According to HSE06 ΔSCF on r2SCAN geometries, a Ti atom occupying a Zr lattice site complexed with a Ca atom occupying a Zr lattice site in monoclinic ZrO2 (P21/c) (charge -2, atom: Ti with 7 O at 1.79 to 2.66 Å, part of the defect) (remark: such values missed their lab check, which had only other elements) has a core-level Ti 2p binding-energy shift (relative to Ti on Zr's site at charge 0) of -0.57 eV.

According to HISS, a-In-Sn-Zn-O (In:Sn:Zn = 1:1:1) containing an H_i defect (150-atom sample no. 4) (remark: a learned potential made the glass; not checked against measurements) has a transition level below conduction band (+1/-1, between each charge's most stable site, counting only the hydride at -1) of -0.94 eV and a transition level below conduction band (+1/-1, between each charge's most stable site) of -0.43 eV.

At the r2SCAN on HSE06 geometries level, a Rh atom occupying a Ti lattice site in rutile TiO2 (charge +2, spin 3/2, about C2 symmetry, nucleus: O with 3 Ti at 1.95 to 1.98 Å, 3.53 Å from the atom with the most spin, mean of 4 alike) (remark: the ground state is unsure) shows a quadrupole coupling eQVzz/h of ¹⁷O of 1.47 MHz and a net spin on the atom (in its Voronoi cell) of 0.020 electrons.

According to LDA on r2SCAN+rVV10 geometries, an unsupported (001) nanosheet comprising 6 cationic layers of orthorhombic Pca21-ZrO2 (polar axis c, 1×2 cell, with 2 × (OH⁻ added on the positive face and H⁺ added on the negative face), doped with 1 Hf for Zr per 53 Å² cell, dopants in the middle layers) (remark: not checked against measurements; sensitive to the arrangement of H; its sign can depend on which middle layer the dopants took) has a change on doping in the vacuum-level step (polarization's positive face minus polarization's negative face) of 0.01 eV.

According to DFT-HSE06, a S atom occupying an O lattice site complexed with an In atom occupying a Hf lattice site in monoclinic HfO2 (charge 0, spin 1/2, on the O site with 3 Hf at a mean 2.08 Å, about C1 symmetry) (remark: this charge is never the stable one) has a net spin on all the Hf atoms of 0.02 electrons, a net spin on all the In atoms of 0.01 electrons, a net spin on all the O atoms of 0.50 electrons and a net spin on all the S atoms of 0.47 electrons.

At the PBE0-D3(BJ)//ωB97X-D3(BJ) level, the gas-phase protolysis TaI5 + HBr → TaBrI4 + HI (remark: the same calculation in ωB97M-V missed its lab check on activation energies) shows an activation enthalpy at 298 K (from separated reactants, singlet path) of -1.2 kJ/mol.

According to PBEsol on HSE06 geometries, a Hf atom occupying a Si lattice site complexed with a B atom occupying a Si lattice site in alpha-quartz SiO2 (P3221) (charge 0, spin 1/2, about C1 symmetry, nucleus: B with 4 O at 1.40 to 1.49 Å, part of the defect, 1.48 Å from the atom with the most spin) has an isotropic ¹¹B hyperfine coupling a of -15.5 MHz, an axial ¹¹B hyperfine coupling b (A∥ = a + 2b) of -2.63 MHz, a quadrupole coupling eQVzz/h of ¹¹B of 0.97 MHz and a net spin on the atom (in its Voronoi cell) of -0.009 electrons.

At the transition-state theory with Eckart tunneling on PBE0-D3(BJ)//ωB97X-D3(BJ) level, RhH(CO)4 + SiCl2 → Rh(SiHCl2)(CO)4 (insertion, gas phase) (remark: the same calculation in ωB97M-V missed its lab check on rates; may be far slower at low pressure) shows a log10 of the rate constant in cm³ molecule⁻¹ s⁻¹ (100 °C, high-pressure limit) of -20.4, a log10 of the rate constant in cm³ molecule⁻¹ s⁻¹ (200 °C, high-pressure limit) of -19.2, a log10 of the rate constant in cm³ molecule⁻¹ s⁻¹ (300 °C, high-pressure limit) of -18.4 and a log10 of the rate constant in cm³ molecule⁻¹ s⁻¹ (400 °C, high-pressure limit) of -17.9.

At the DFT-HSE06 level, a vacancy of Mo beside O on Se's site in free-standing monolayer 2H-MoSe2 (remark: a charge is only barely stable; such values missed their lab check) shows a transition level above valence band (+1/0) of 0.14 eV, a transition level below conduction band (+1/0) of 1.83 eV, a transition level relative to the vacuum level (+1/0) of -5.58 eV, a transition level above valence band (-1/-2) of 1.93 eV, a transition level below conduction band (-1/-2) of 0.04 eV and a transition level relative to the vacuum level (-1/-2) of -3.79 eV.

At the r2SCAN+rVV10 level, the reaction Si-O + CH3OH → Si-OCH3 + H-O of one molecule with one Si-O bond in organosilicate glass (SiCOH) in porous form (methyl:Si = 2:3, cell formula Si27C18O45H54) (at one 1.61 Å bond picked as typical, with the attacked Si bonded to 4 O, and the leaving O to 2 Si at an angle of 143° to the bond) (remark: barely checked against measurements; the glass is a bond-switching model; probably about 0.2 eV too low, to judge by coupled cluster on molecules; the highest of 2 saddles) shows a transition-state energy (relative to the free gas and the empty glass) of 1.22 eV and an activation barrier (from the molecule's lowest state beside the bond) of 1.75 eV.

According to LAK with a full core hole on r2SCAN geometries, an O atom (neighbours Zn at 2.13 Å (which has 4 O), In at 2.16 Å (6 O), In at 2.16 Å (5 O), In at 2.24 Å (6 O); 1.73 Å from the defect) at an O vacancy (charge +2; the missing O was bonded to 3 In and 1 Zn; nearest metals Zn at 2.0 Å, In at 2.4 Å, In at 2.5 Å, In at 2.6 Å and In at 3.3 Å) in amorphous In-Zn oxide (In:Zn = 2:1) (1 eV broadening, energy scale calibrated to ZnO's measured peak) (remark: not checked against measurements; a learned potential made the glass) has a peak cross-section of the O K-edge absorption (1st of 3 peaks) of 1.07 Mb, a peak cross-section of the O K-edge absorption (2nd of 3 peaks) of 0.70 Mb and a peak cross-section of the O K-edge absorption (3rd of 3 peaks) of 0.46 Mb.

At the RPBE//rev-vdW-DF2 level, the elementary step CH2CN* + * → CHCN* + H* on NiAl(100) with Al termination shows an activation barrier from the adsorbed reactant of 1.58 eV.

According to PBEsol on rescaled r2SCAN geometries, cleavage along a (100) plane doped with Ti at Mo sites in Mo (Im-3m) (2.52 Ti per nm² or 1 per 4 primitive cells of the plane, neutral cell, cut between atomic planes 1.58 Å apart) (remark: not checked against measurements; may be of another magnetic state) has a change in the rigid work of separation per Ti atom (from the pure crystal's) of -0.32 eV, a peak traction (in rigid separation, estimated at r2SCAN's peak opening) of 42.3 GPa and a relative change in the peak traction (from the pure crystal's, estimated at r2SCAN's peak opening) of 0.2 %.

At the harmonic transition-state theory on RPBE//rev-vdW-DF2 level, the reaction TiI4* → TiI3* + I* on Al-terminated γ-TiAl(110) precovered with 17.5 Al per nm² (1.37 nm² cell) (remark: may be too fast, as any rise to the separated fragments isn't counted; DFT didn't follow the whole path) shows a log10 of the reaction probability per collision from the gas (300 °C) of -0.6.

According to PBEsol on r2SCAN geometries, Pd diffusion by exchange with a vacancy in RuSi (Pm-3m) (on Si's site, paired with a vacancy of Si) (remark: not checked against measurements; may not be converged with the cell's size) has a solute-vacancy binding energy (positive if they attract) of -0.15 eV.

According to G0W0@ωB97X-D3(BJ)//ωB97X-D3(BJ), gaseous SbCl2(OSiMe3) (name: dichloro(trimethylsiloxo)antimony) (remark: not checked against measurements) has a binding energy of occupied level 14 (counted from the highest, with levels of like energy grouped) of 18.7 eV, a binding energy of occupied level 15 (counted from the highest, with levels of like energy grouped) of 22.1 eV, a binding energy of occupied level 16 (counted from the highest, with levels of like energy grouped) of 23.0 eV, a binding energy of occupied level 17 (counted from the highest, with levels of like energy grouped) of 24.6 eV, a binding energy of occupied level 18 (counted from the highest, with levels of like energy grouped) of 25.3 eV and a binding energy of occupied level 19 (counted from the highest, with levels of like energy grouped) of 30.1 eV.

At the r2SCAN+rVV10 level, a (0001)-oriented MoTe2 surface (P63/mmc) (2H polytype, 28.4 Å slab, relaxed in the 1×1 cell, cut between atomic planes 3.52 Å apart, with Te outermost on both sides) (remark: may be a surface state) shows a depth of the highest filled level below the vacuum level of 4.97 eV.

At the DFT-HSE06 level, a N vacancy complexed with a Hf atom occupying a Si lattice site in β-Si3N4 (charge 0, spin 1/2, on the N site with 3 Si at a mean 1.73 Å, about Cs symmetry, nucleus: N with 3 Si at 1.72 to 1.75 Å, 3.52 Å from the atom with the most spin, mean of 2 alike) shows a net p spin on the atom (in its PAW sphere) of 0.026 electrons.

At the rev-vdW-DF2 level, the reaction Ti(N(CH3)2)2Cl2* → Ti(N(CH3)2)Cl2* + N(CH3)2* on Si-terminated C54-TiSi2(111) precovered with 8.8 Cl per nm² (1.36 nm² cell) (remark: this method missed its lab check on clean surfaces' barriers; the surface itself rearranges; counts from the reactant's rearranged layer; the top may be too high, as its layer is in a higher form than the reactant's; the search may have missed a lower arrangement of the layer; may include a further rebuilding of the surface; DFT didn't follow the whole path) shows an energy of the transition state relative to the gas-phase reactant of 3.18 eV.

According to DFT-HSE06, a Sc atom occupying an Al lattice site complexed with a Ca atom occupying an Al lattice site in w-AlN (charge +1, spin 1, about Cs symmetry, nucleus: N with 3 Al at 1.90 to 1.94 Å and 1 Ca at 2.22 Å, with the most spin, mean of 2 alike) has an isotropic ¹⁴N hyperfine coupling a of 11.6 MHz, an axial ¹⁴N hyperfine coupling b (A∥ = a + 2b) of 17.9 MHz, a quadrupole coupling eQVzz/h of ¹⁴N of 5.20 MHz, a field-gradient asymmetry η of 0.02, a net spin on the atom (in its Voronoi cell) of 0.755 electrons and a net s spin on the atom (in its PAW sphere) of 0.018 electrons.

At the HSE06 on r2SCAN geometries level, In2O3 (Ia-3) with Br on 2.08% of the O sites (9.5×10²⁰ cm⁻³) (periodic array of neutral dopants, at the undoped r2SCAN lattice, no spin-orbit coupling) (remark: not checked against measurements) shows a Fermi level above the conduction band edge (undoped host with as many electrons in rigid bands) of 1.201 eV and a density of states at the Fermi level (undoped host with as many electrons in rigid bands) of 1.5e+21 per eV per cm³.

According to optB88-vdW//rev-vdW-DF2, the reaction Ru(CH2CHCHCH2)(PhEt)* → Ru(PhEt)* + CH2CHCHCH2* on Ru(10-11) (PhEt: ethylbenzene) (remark: the same calculation in rev-vdW-DF2 missed its lab check; an adsorbate's ring lies on the surface, and has nearly left its metal) has an activation barrier from the adsorbed reactant of 0.10 eV.

At the DFT-HSE06 level, interstitial O near the interface of amorphous HfO2 on amorphous InGa3Zn2O8 (3.4 Å into the amorphous HfO2 from interface 2, bonded to 2 Hf + 1 O at charge +2, bonded to 3 Hf at charge -2) (remark: one site in one model; the glass itself may hold the carrier; includes a wider rearrangement of the stack; not converged with the cell's size; this method missed its lab check; includes rebonding) shows a mass-weighted displacement ΔQ between the charge states (+2/+1) of 12.5 amu^½ Å.

According to r2SCAN ΔSCF on r2SCAN+rVV10 geometries, a surface O atom (bonded to 2 Zn, and to Zn of the adsorbate; 0.3 Å above the adsorbate-free surface's top heavy atom) beside the adsorbed product of the step O-ZnEt* + OH → O-Zn(OH)* + Et (earlier: ZnEt2 binds at O-H and loses Et as C2H6) on hydroxylated w-ZnO(0001) with a bridging OH coverage of 5.6 nm⁻² (coverage 0.92 per nm²) (remark: its lab check passed, but had no case like this; the slab has an unscreened polarization field; the product may have lower forms) has a final-state (screening) part of the O 1s shift (relative to the substrate's own line) of 0.00 eV.

According to r2SCAN+rVV10, the etch step (*Si)2(*SiBr)SiBr + H(g) → (*Si)(*SiBr)SiHBr + *Si• (H• breaking the Si-Si back bond) on Si(100)-(2×1):Br with one Br on each dimer atom (1.18 nm² cell) (remark: the saddle may be that of another motion) has a Si-H distance at the transition state (a bond that the reaction forms) of 3.58 Å, a Si-Si distance at the transition state (a bond that the reaction breaks) of 2.35 Å and a lower bound on the transition state's imaginary frequency of 200 cm-1.

At the PBE0-D3(BJ)/SMD//B3LYP-D4 level, Ge–Ge scission by F⁻ in aqueous media (germanium modeled as the GeH2(GeH3)–GeH3 cluster) (6 further explicit waters, etchant at 1 mol/L, direct path with no adduct) (remark: this method missed its lab check) shows a Gibbs energy of the reactant complex relative to the separated reactants (25 °C) of 21.4 kJ/mol, a Gibbs energy of the first intermediate relative to the separated reactants (with the bond broken and a new group on the center, 25 °C) of 135.0 kJ/mol, a Gibbs energy of the second intermediate relative to the separated reactants (with the bond broken and a new group on the center, 25 °C) of 137.2 kJ/mol, a Gibbs energy of the third transition state relative to the separated reactants (H transfer, 25 °C) of 149.3 kJ/mol and a Gibbs energy of the product complex relative to the separated reactants (25 °C) of 70.5 kJ/mol.

According to DFT-HSE06, the O interstitial complexed with a P atom occupying a C lattice site in 4H-SiC (4H polytype, charge 0, spin 1/2, on the quasi-cubic site of C, about C1 symmetry, nucleus: Si with 4 C at 1.88 to 1.90 Å, 2.69 Å from the atom with the most spin) (remark: this charge is never the stable one; probably depends on the cell's size; sensitive to the k-mesh; rough, as it's sensitive to the k-mesh; the isotropic part lacks core polarization) has an isotropic ²⁹Si hyperfine coupling a of -29.0 MHz and an axial ²⁹Si hyperfine coupling b (A∥ = a + 2b) of -1.50 MHz.

At the PBE0-D3(BJ)//ωB97X-D3(BJ) level, the gas-phase reaction Ta(CH3)2Cl2F + HF → Ta(CH3)Cl2F2 + CH4 (remark: the same calculation in ωB97M-V missed its lab check on activation energies) shows an activation enthalpy at 298 K (from separated reactants, singlet path) of 9.9 kJ/mol.

According to optB88-vdW//rev-vdW-DF2, the surface reaction SiH3N(CH3)2* → SiH2N(CH3)2* + H* on silicon-terminated CoSi2(111) precovered with 3.4 acac/nm² (1.49 nm² cell, acac: acetylacetonate) (remark: the same calculation in rev-vdW-DF2 missed its lab check on clean surfaces' barriers; the layer has a lower arrangement that the search missed; the surface itself rearranges; counts from the reactant's rearranged layer; the top may be too high, as its layer is in a higher form than the reactant's; the clean surface was searched harder than the layer; it binds differently on the clean surface; the clean surface's cell may differ in width; the clean surface's value is doubtful) has an energy of the transition state less that on the clean surface, both relative to the gas of 1.16 eV.

According to DFT-PBEsol, Pca2₁ Hf0.5Zr0.5O2 with Sr on 3.12% and Ta on 6.25% of the cation sites (stress-free, one quasi-random Zr15Hf14Ta2SrO64 cell, lowest unconstrained path found for polarization reversal in 32 formula units) (remark: not checked against measurements) has a switching barrier of 45.6 meV per formula unit.

According to rev-vdW-DF2, W_2 cluster on the bare buckled-dimer Ge(100) surface in its p(2×2) cell (lowest form found, including any reaction with the surface) (remark: the same calculation in r2SCAN+rVV10 missed its lab check; may include a change of the surface itself; an atom lies within the surface; the lowest form lies wholly beneath the top layer; it reacts with the surface, and a lower structure may well be missing) has a binding energy per atom against isolated adatoms (positive if bound) of -0.08 eV and an energy per atom relative to the bulk metal of 1.79 eV.

At the DFT-HSE06 level, an O vacancy with added 2 H near the interface of amorphous Al2O3 on ZnO(11-20) (0.5 Å into the ZnO from interface 1) (remark: one site in one model) shows a net spin moment (charge state 0) of 0.00 μB.